{"formula": "Ga2AlN3", "sg": "R3", "case": "Ge_Ga center (site 2 of 2), site fraction 1/16", "xc": "PET-OMAD-S (machine-learned potential)", "substitution energy [eV]": 0.73}
{"formula": "β-Si3N4", "sg": "P63/m", "case": "Sb_Si center, site fraction 1/12", "xc": "GGA-PBEsol", "remark": "doubtful", "substitution energy [eV]": 6.86}
{"formula": "ordered Mg0.5Zn0.5O", "sg": "R-3m", "case": "F_O center (next to 3 Mg and 3 Zn), site fraction 1/16", "xc": "GGA-PBE", "substitution energy [eV]": 0.67}
{"formula": "RhPt2", "sg": "P-3m1", "case": "Pd_Rh center, biaxial ε∥ = +1.5% in (0001) ({111} in cubic indices), 1/9 substitution", "xc": "SevenNet-l3i5 (machine-learned potential)", "substitution energy [eV]": 0.00}
{"formula": "ordered W0.75Mo0.25S0.5Se1.5", "sg": "P3m1", "case": "As_S center (next to 3 Mo), site fraction 1/6", "xc": "PBE+D3(BJ)", "substitution energy [eV]": 1.85}
{"formula": "Al2NP", "sg": "R3m", "case": "Si substituting for P, 1 in 7", "xc": "PET-OMat-S (machine-learned potential)", "remark": "doubtful: it includes the strain energy of another functional's geometry", "substitution energy [eV]": 1.98}
{"formula": "ordered Hf0.5Ti0.5B2", "sg": "P6/mmm", "case": "Nb_Ti center, site fraction 1/4", "xc": "PET-MAD-S 1.6 (machine-learned potential)", "substitution energy [eV]": 0.78}
{"formula": "bcc Fe", "sg": "Im-3m", "case": "Mo substituting for Fe, 1 in 32", "xc": "GGA-PBEsol", "remark": "doubtful", "substitution energy [eV]": 0.06}
{"formula": "HfZr3CN3", "sg": "P3m1", "case": "P_C center, site fraction 1/4", "xc": "optB88-vdW", "remark": "doubtful: it includes the strain energy of another functional's geometry", "substitution energy [eV]": 1.23}
{"formula": "Ag2PdP2O7", "sg": "C2/c", "case": "F_O center (site 2 of 4), site fraction 1/14", "xc": "revPBE", "remark": "doubtful: it includes the strain energy of another functional's geometry", "substitution energy [eV]": 1.02}
{"formula": "TiZrCN", "sg": "P4mm", "case": "Cl_C center (next to 5 Ti and 1 Zr), site fraction 1/8", "xc": "PET-OMat-S (machine-learned potential)", "substitution energy [eV]": 0.61}
{"formula": "SiC7", "sg": "P-42m", "case": "H_C center (site 1 of 3), biaxial ε∥ = +0.8% on (001), doping level 1/28", "xc": "RPBE+D3", "remark": "doubtful: it includes the strain energy of another functional's geometry", "substitution energy [eV]": 0.63}
{"formula": "NbMoS2Se2", "sg": "P3m1", "case": "As_S center (next to 3 Mo), biaxial ε∥ = -0.8% on (0001), doping level 1/8", "xc": "PET-OMAD-S (machine-learned potential)", "remark": "doubtful: it includes the strain energy of another functional's geometry", "substitution energy [eV]": 1.50}
{"formula": "GeBi2Te4", "sg": "R3m", "case": "Au substituting for Ge, 1 in 4", "xc": "rVV10", "substitution energy [eV]": 0.63}
{"formula": "ordered YGa0.5Al0.5O3", "sg": "R3", "case": "In_Y center (site 1 of 2), site fraction 1/8", "xc": "SevenNet-0+D3(BJ) (machine-learned potential)", "substitution energy [eV]": 4.65}
{"formula": "ordered Hf1.5Zr1.5CN", "sg": "P1", "case": "S_N center (next to 4 Hf and 2 Zr), site fraction 1/6", "xc": "LDA", "remark": "doubtful", "substitution energy [eV]": 1.58}